DFT results

PET-MAD-S 1.6 (machine-learned potential) predicts that Cs2SI2Br4 in I4/mmm (remark: without LO-TO splitting) has a highest phonon wavenumber at q = 0 (without LO–TO splitting) of 283 cm-1. MACE-MPA-0 (machine-learned potential) predicts that CuInGe2O6 in R3 (remark: without LO-TO splitting) has a highest phonon wavenumber at q = 0 (without LO–TO splitting) of 603 cm-1. PET-OMat-S (machine-learned potential) predicts that TiPdNi4 in F-43m (remark: without LO-TO splitting) has a highest phonon wavenumber at q = 0 (without LO–TO splitting) of 412 cm-1. rVV10 gives C2N2O6S2 in C2/c (at a pressure of 6 GPa) (remark: without LO-TO splitting) a highest phonon wavenumber at q = 0 (without LO–TO splitting) of 1651 cm-1. PET-OMat-S (machine-learned potential) gives ZrNbGa4 in P6/mmm (remark: without LO-TO splitting) a highest phonon wavenumber at q = 0 (without LO–TO splitting) of 218 cm-1. DFT-PBEsol predicts that Cs2Zn2BiP in P-6m2 (remark: without LO-TO splitting) has a highest phonon wavenumber at q = 0 (without LO–TO splitting) of 220 cm-1. EAM (force field) gives TiTa3Co7Cu in P3m1 (remark: without LO-TO splitting) a highest phonon wavenumber at q = 0 (without LO–TO splitting) of 403 cm-1. DFT-PBEsol gives CdMg4Se3Te2 in Cm (remark: without LO-TO splitting) a highest phonon wavenumber at q = 0 (without LO–TO splitting) of 287 cm-1. r2SCAN+rVV10 predicts that TaSiC2 in R3m (remark: without LO-TO splitting) has a highest phonon wavenumber at q = 0 (without LO–TO splitting) of 824 cm-1. PET-MAD-S 1.6 (machine-learned potential) gives Pb3Sn2HgS6 in C2/m (remark: without LO-TO splitting) a highest phonon wavenumber at q = 0 (without LO–TO splitting) of 295 cm-1. hybrid DFT (HSE06) predicts that Mo3Ir2Ni in P-6m2 (remark: without LO-TO splitting) has a highest phonon wavenumber at q = 0 (without LO–TO splitting) of 248 cm-1. PET-OMAD-S (machine-learned potential) predicts that TiSiSe in P4/nmm (remark: without LO-TO splitting) has a highest phonon wavenumber at q = 0 (without LO–TO splitting) of 405 cm-1. PET-OMat-S (machine-learned potential) gives Cr2TiTaN4 in Cm (remark: without LO-TO splitting) a highest phonon wavenumber at q = 0 (without LO–TO splitting) of 591 cm-1. MACE-MPA-0 (machine-learned potential) gives Nb8Ni in I4/mmm (remark: without LO-TO splitting) a highest phonon wavenumber at q = 0 (without LO–TO splitting) of 204 cm-1. MACE-MPA-0 (machine-learned potential) gives Sc6Ga2N in Fm-3m (remark: without LO-TO splitting) a highest phonon wavenumber at q = 0 (without LO–TO splitting) of 450 cm-1. rev-vdW-DF2 gives SrGeBr6 in Fm-3m (remark: without LO-TO splitting) a highest phonon wavenumber at q = 0 (without LO–TO splitting) of 188 cm-1. MACE-MPA-0 (machine-learned potential) predicts that Sc5In3 in C2/m (remark: doubtful; without LO-TO splitting) has a highest phonon wavenumber at q = 0 (without LO–TO splitting) of 233 cm-1. PET-OMat-S (machine-learned potential) gives MgCoSn in P4/nmm (remark: without LO-TO splitting) a highest phonon wavenumber at q = 0 (without LO–TO splitting) of 259 cm-1. SevenNet-l3i5 (machine-learned potential) predicts that Cs3SF in Pm-3m (remark: without LO-TO splitting) has a highest phonon wavenumber at q = 0 (without LO–TO splitting) of 146 cm-1. BLYP predicts that Sc6In2ON in P4/mmm (remark: without LO-TO splitting) has a highest phonon wavenumber at q = 0 (without LO–TO splitting) of 452 cm-1. MACE-MPA-0 (machine-learned potential) predicts that TaW5Re in Fmm2 (remark: without LO-TO splitting) has a highest phonon wavenumber at q = 0 (without LO–TO splitting) of 194 cm-1. MACE-MPA-0 (machine-learned potential) predicts that ZrPt6Al in P4/mmm (remark: without LO-TO splitting) has a highest phonon wavenumber at q = 0 (without LO–TO splitting) of 241 cm-1. PET-OMat-S (machine-learned potential) predicts that FeMn3Ni3 in R3m (remark: without LO-TO splitting) has a highest phonon wavenumber at q = 0 (without LO–TO splitting) of 292 cm-1. HSE06+D3(BJ) predicts that C8H6Te2 in P2_1/c (remark: without LO-TO splitting) has a highest phonon wavenumber at q = 0 (without LO–TO splitting) of 3242 cm-1. rVV10 predicts that C5H5BrClN in Pca21 (remark: without LO-TO splitting) has a highest phonon wavenumber at q = 0 (without LO–TO splitting) of 3151 cm-1. PET-MAD-S 1.6 (machine-learned potential) gives Ga3B2As4Sb in Cm (remark: without LO-TO splitting) a highest phonon wavenumber at q = 0 (without LO–TO splitting) of 596 cm-1. DFT-PBEsol predicts that AgPbTeF in P4/nmm (remark: without LO-TO splitting) has a highest phonon wavenumber at q = 0 (without LO–TO splitting) of 224 cm-1. DFT-PBEsol gives a nanosheet of tungsten(IV) sulfide (both in-plane lattice constants changed by +1%) (remark: without LO-TO splitting) a highest phonon wavenumber at q = 0 (without LO–TO splitting) of 433 cm-1. WC gives Ba2CdH6 in I4/mmm (remark: without LO-TO splitting) a highest phonon wavenumber at q = 0 (without LO–TO splitting) of 1229 cm-1. DFT-PBEsol gives dinickel boride in P6_3/mmc (remark: without LO-TO splitting) a highest phonon wavenumber at q = 0 (without LO–TO splitting) of 683 cm-1. PET-OMat-S (machine-learned potential) gives IrAgNi2Al4 in R-3m (remark: without LO-TO splitting) a highest phonon wavenumber at q = 0 (without LO–TO splitting) of 314 cm-1. MACE-MPA-0 (machine-learned potential) predicts that Ag6PNbS8 in P-4m2 (remark: without LO-TO splitting) has a highest phonon wavenumber at q = 0 (without LO–TO splitting) of 516 cm-1.